Computed values

Crystal & Symmetry & Method & Result \\
\hline
ordered Y$_{2}$Ni$_{4}$Al$_{0.5}$Ga$_{0.5}$Ge$_{3}$ & I$\bar{4}$2m, tetragonal & PET-OMat-S (machine-learned potential) & shear modulus (Hill average) 45.88 GPa; Young's modulus (Hill average) 122.2 GPa; highest zone-centre vibration of the computed cell 320.5 cm⁻¹; energy of mixing from Y2Ni4GaGe3 and Y2Ni4AlGe3 in the P-4m2 structure -0.337 meV/atom; Poisson's ratio (Hill average) 0.332; longitudinal speed of sound in a polycrystal 5.089 km/s \\
RhIr$_{3}$CaSr & R3m, rhombohedral & PET-MAD-S 1.6 (machine-learned potential) & shear modulus (Hill average) 53.67 GPa; Young's modulus (Hill average) 143.5 GPa; highest zone-centre vibration of the computed cell 207.5 cm⁻¹; energy of mixing from Sr2Ir3Rh and Ca2Ir3Rh in the R-3m structure 12.86 meV/atom; Poisson's ratio (Hill average) 0.337; longitudinal speed of sound in a polycrystal 4.233 km/s \\
Ga$_{2}$S$_{2}$Te & Cc, monoclinic & PET-OMAD-S+D3(BJ) (machine-learned potential) & shear modulus (Hill average) 21.76 GPa; Young's modulus (Hill average) 54.09 GPa; Poisson's ratio (Hill average) 0.243; longitudinal speed of sound in a polycrystal 3.702 km/s; transverse speed of sound in a polycrystal 2.157 km/s; elastic Debye temperature 248.7 K \\
NiPd$_{2}$ & Immm, orthorhombic & MEAM (force field) & shear modulus (Hill average) 56.09 GPa; Young's modulus (Hill average) 153.2 GPa; Poisson's ratio (Hill average) 0.365; longitudinal speed of sound in a polycrystal 4.911 km/s; transverse speed of sound in a polycrystal 2.261 km/s; elastic Debye temperature 317.0 K \\
Al$_{2}$Ga$_{2}$Mg & I4/mmm, tetragonal & PET-OMat-S (machine-learned potential) & shear modulus (Hill average) 14.44 GPa; Young's modulus (Hill average) 39.94 GPa; elastic constant C11 75.28 GPa; elastic constant C12 44.05 GPa; elastic constant C13 41.13 GPa; elastic constant C33 114.5 GPa \\
ordered CsLaS$_{0.5}$Se$_{1.5}$ & P3m1, trigonal & PET-OMat-S (machine-learned potential) & shear modulus (Hill average) 17.31 GPa; Young's modulus (Hill average) 43.85 GPa; elastic constant C11 57.05 GPa; elastic constant C12 20.64 GPa; elastic constant C13 18.39 GPa; elastic constant C33 53.17 GPa \\
Ti$_{7}$C$_{2}$N$_{5}$ & R$\bar{3}$m, rhombohedral & PET-OMat-S (machine-learned potential) & shear modulus (Hill average) 168.5 GPa; Young's modulus (Hill average) 415.6 GPa; elastic constant C11 482.2 GPa; elastic constant C12 145.0 GPa; elastic constant C13 154.3 GPa; elastic constant C33 465.1 GPa \\
Fr2Pd3Te4 & Fmmm & PET-MAD-S 1.6 (machine-learned potential) & shear modulus (Hill average) 7.60 GPa; Young's modulus (Hill average) 19.89 GPa; Poisson's ratio (Hill average) 0.308; longitudinal speed of sound in a polycrystal 2.041 km/s; transverse speed of sound in a polycrystal 1.076 km/s; elastic Debye temperature 108.6 K \\
SnAuSb & R3, rhombohedral & MACE-MPA-0 (machine-learned potential) & shear modulus (Hill average) 11.98 GPa; Young's modulus (Hill average) 33.28 GPa; elastic constant C11 57.42 GPa; elastic constant C12 40.03 GPa; elastic constant C13 48.15 GPa; elastic constant C33 76.59 GPa \\
Sr2Bi2NiTe2O12 & R-3 & SevenNet-l3i5 (machine-learned potential) & shear modulus (Hill average) 46.91 GPa; Young's modulus (Hill average) 120.7 GPa; elastic constant C11 203.0 GPa; elastic constant C12 89.55 GPa; elastic constant C13 51.15 GPa; elastic constant C33 112.2 GPa \\
Pb$_{2}$BeMgAs$_{4}$ & I$\bar{4}$, tetragonal & DFT-PBEsol & shear modulus (Hill average) 23.44 GPa; Young's modulus (Hill average) 61.26 GPa; elastic constant C11 69.80 GPa; elastic constant C12 43.61 GPa; elastic constant C13 42.02 GPa; elastic constant C33 81.01 GPa \\
TaCrMo4C4 & P2/m & MACE-MPA-0 (machine-learned potential) & shear modulus (Hill average) 118.8 GPa; Young's modulus (Hill average) 310.9 GPa; highest zone-centre vibration of the computed cell 597.1 cm⁻¹; energy of mixing from TaMo2C2 and CrMo2C2 in the R-3m structure -0.328 meV/atom; Poisson's ratio (Hill average) 0.308; longitudinal speed of sound in a polycrystal 6.651 km/s \\
CuSc$_{3}$Mg$_{3}$Ge$_{2}$ & P$\bar{6}$2m, hexagonal & PET-OMAD-S (machine-learned potential) & shear modulus (Hill average) 52.05 GPa; Young's modulus (Hill average) 126.2 GPa; elastic constant C11 132.6 GPa; elastic constant C12 32.30 GPa; elastic constant C13 52.56 GPa; elastic constant C33 119.1 GPa \\
PtZr$_{3}$N & Cmcm, orthorhombic & PET-OMAD-S (machine-learned potential) & shear modulus (Hill average) 68.06 GPa; Young's modulus (Hill average) 179.1 GPa; Poisson's ratio (Hill average) 0.316; longitudinal speed of sound in a polycrystal 5.125 km/s; transverse speed of sound in a polycrystal 2.660 km/s; elastic Debye temperature 347.0 K \\
ordered CuHg$_{2}$AlTe$_{1.5}$Se$_{2.5}$ & Pm, monoclinic & PET-OMat-S (machine-learned potential) & shear modulus (Hill average) 17.46 GPa; Young's modulus (Hill average) 46.42 GPa; highest zone-centre vibration of the computed cell 318.3 cm⁻¹; energy of mixing from CuHg2AlTe4 and CuHg2AlSe4 in the Pmn21 structure 17.89 meV/atom; Poisson's ratio (Hill average) 0.330; longitudinal speed of sound in a polycrystal 3.263 km/s \\
Pd3CuZn & Cmcm & PET-OMat-S (machine-learned potential) & shear modulus (Hill average) 44.72 GPa; Young's modulus (Hill average) 121.9 GPa; Poisson's ratio (Hill average) 0.363; longitudinal speed of sound in a polycrystal 4.468 km/s; transverse speed of sound in a polycrystal 2.071 km/s; elastic Debye temperature 286.3 K \\
Li$_{4}$TeSeO$_{8}$ & P222$_{1}$, orthorhombic & MACE-MPA-0+D3(BJ) (machine-learned potential) & shear modulus (Hill average) 42.22 GPa; Young's modulus (Hill average) 108.3 GPa; highest zone-centre vibration of the computed cell 731.1 cm⁻¹; energy of mixing from Li2TeO4 and Li2SeO4 in the P4122 structure 6.442 meV/atom; Poisson's ratio (Hill average) 0.282; longitudinal speed of sound in a polycrystal 5.802 km/s \\
InSiO$_{3}$ & P$\bar{3}$1m, trigonal & SevenNet-l3i5 (machine-learned potential) & shear modulus (Hill average) 42.18 GPa; Young's modulus (Hill average) 113.8 GPa; elastic constant C11 252.2 GPa; elastic constant C12 96.71 GPa; elastic constant C13 62.10 GPa; elastic constant C33 201.8 GPa \\
Sn$_{6}$Ni$_{4}$Y & I$\bar{4}$2m, tetragonal & MACE-MPA-0 (machine-learned potential) & shear modulus (Hill average) 31.33 GPa; Young's modulus (Hill average) 83.55 GPa; elastic constant C11 131.6 GPa; elastic constant C12 53.73 GPa; elastic constant C13 58.97 GPa; elastic constant C33 148.3 GPa \\
Fr3Cu2AgSb2 & C2/m & DFT-HSE06 & shear modulus (Hill average) 5.05 GPa; Young's modulus (Hill average) 13.68 GPa; Poisson's ratio (Hill average) 0.355; longitudinal speed of sound in a polycrystal 1.902 km/s; transverse speed of sound in a polycrystal 0.902 km/s; elastic Debye temperature 89.57 K \\
Ag2PdCoF6 & P-1 & DFT-PBEsol & shear modulus (Hill average) 18.94 GPa; Young's modulus (Hill average) 51.93 GPa; largest spin moment on one atom 2.635 μB; Poisson's ratio (Hill average) 0.371; longitudinal speed of sound in a polycrystal 3.801 km/s; transverse speed of sound in a polycrystal 1.722 km/s \\
GaPdSc & P$\bar{6}$2m, hexagonal & PET-OMat-S (machine-learned potential) & shear modulus (Hill average) 43.08 GPa; Young's modulus (Hill average) 113.5 GPa; elastic constant C11 171.8 GPa; elastic constant C12 84.10 GPa; elastic constant C13 81.75 GPa; elastic constant C33 116.0 GPa \\
Al$_{2}$NiO$_{4}$ spinel & - & rigid-ion Morse (force field) & shear modulus (Hill average) 82.76 GPa; Young's modulus (Hill average) 221.0 GPa; elastic constant C11 283.6 GPa; elastic constant C12 193.1 GPa; elastic constant C44 123.8 GPa; Poisson's ratio (Hill average) 0.335 \\
MgCdZnSe3 & Imm2 & DFT-PBEsol & shear modulus (Hill average) 18.08 GPa; Young's modulus (Hill average) 48.83 GPa; Poisson's ratio (Hill average) 0.351; longitudinal speed of sound in a polycrystal 4.061 km/s; transverse speed of sound in a polycrystal 1.948 km/s; elastic Debye temperature 221.5 K \\
Al6N4AsP & Cm & MACE-MPA-0 (machine-learned potential) & shear modulus (Hill average) 59.05 GPa; Young's modulus (Hill average) 155.7 GPa; highest zone-centre vibration of the computed cell 625.4 cm⁻¹; energy of mixing from Al3N2P and Al3N2As in the Cmc21 structure 5.412 meV/atom; Poisson's ratio (Hill average) 0.319; longitudinal speed of sound in a polycrystal 8.187 km/s \\
ordered Cd$_{0.2}$Hg$_{0.8}$S$_{0.2}$Te$_{0.8}$ & Imm2, orthorhombic & DFT-PBEsol & shear modulus (Hill average) 14.54 GPa; Young's modulus (Hill average) 39.30 GPa; Poisson's ratio (Hill average) 0.352; longitudinal speed of sound in a polycrystal 2.921 km/s; transverse speed of sound in a polycrystal 1.396 km/s; elastic Debye temperature 146.6 K \\
ordered Ga$_{0.25}$Al$_{0.75}$P$_{0.25}$Sb$_{0.75}$ & Amm2, orthorhombic & MACE-MPA-0 (machine-learned potential) & shear modulus (Hill average) 27.85 GPa; Young's modulus (Hill average) 71.81 GPa; Poisson's ratio (Hill average) 0.289; Vickers hardness (empirical estimate) 4.206 GPa \\
ordered Hf$_{0.8}$Ti$_{0.2}$C & I4/m, tetragonal & MACE-MPA-0 (machine-learned potential) & shear modulus (Hill average) 196.5 GPa; Young's modulus (Hill average) 474.1 GPa; elastic constant C11 540.0 GPa; elastic constant C12 140.2 GPa; elastic constant C13 127.7 GPa; elastic constant C33 552.3 GPa \\
Sc$_{5}$Sb$_{4}$Se & Immm, orthorhombic & PET-OMat-S (machine-learned potential) & shear modulus (Hill average) 35.38 GPa; Young's modulus (Hill average) 90.41 GPa; Poisson's ratio (Hill average) 0.278; longitudinal speed of sound in a polycrystal 4.640 km/s; transverse speed of sound in a polycrystal 2.574 km/s; elastic Debye temperature 293.5 K \\
PtAgRbF$_{6}$ & P312, trigonal & SevenNet-0 (machine-learned potential) & shear modulus (Hill average) 6.39 GPa; Young's modulus (Hill average) 17.35 GPa; elastic constant C11 38.50 GPa; elastic constant C12 27.41 GPa; elastic constant C13 14.89 GPa; elastic constant C33 17.88 GPa \\
IrTiO$_{4}$ & I4$_{1}$md, tetragonal & SevenNet-0 (machine-learned potential) & shear modulus (Hill average) 60.87 GPa; Young's modulus (Hill average) 167.2 GPa; elastic constant C11 398.7 GPa; elastic constant C12 54.43 GPa; elastic constant C13 190.9 GPa; elastic constant C33 312.7 GPa \\
ZnCu4NiSe8 & R3m & PET-OMat-S (machine-learned potential) & shear modulus (Hill average) 8.78 GPa; Young's modulus (Hill average) 25.39 GPa; highest zone-centre vibration of the computed cell 236.9 cm⁻¹; energy of mixing from Zn5NiSe8 and Cu5NiSe8 in the F-43m structure 3.763 meV/atom; Poisson's ratio (Hill average) 0.447; longitudinal speed of sound in a polycrystal 3.854 km/s \\